Simulation summary

Formula & Symmetry & Method & Computed band gap [eV] & expt. \\
\hline
orthorhombic AgAlO₂ & - & r²SCAN & 1.28 & band gap 2.95 eV (orthorhombic β) \\
kesterite Cu₂ZnGeTe₄ & - & HSE & 0.54 & - \\
BiAsO3 & P21/c & an optimally tuned hybrid with spin-orbit coupling & 3.66 & - \\
SnGe4Se5 & R3m & HSE & 0.47 & - \\
CsTlCu₂Ge₂Se₆ & P4cc & HSE & 2.17 & - \\
rock-salt AgCl & Fm3̄m & HSE & 2.40 & band gap 3.2 eV (indirect) \\
AlO(OH) & R3m & HSE & 7.81 & - \\
Tl₂Ba₂Bi₂Mg₁₁F₃₄ & P1̄ & r²SCAN & 4.83 & - \\
NaCaPbInSe₄ & C2/c & HSE & 0.89 & - \\
Nb₆SnBi & Pm3̄ & r²SCAN & 0.00 & - \\
AgCdGaSiP2S2 & P-421m & TASK & 2.48 & - \\
ScSbS3 & Pnma & r2SCANh & 2.24 & - \\